crystal	symmetry	system	functional	unit-cell parameter a [Å]	calculated density [g/cm^3]	mean NN distance [Å]	shortest K–neighbor distance in the first coordination shell [Å]	longest K–neighbour distance in the first coordination sphere [Å]	average Poisson strain [%]
PtKRbI6	F-43m	+1.5% uniaxial strain along [111]	GGA-PBEsol	11.13	5.206	2.946	3.913	3.978	-0.344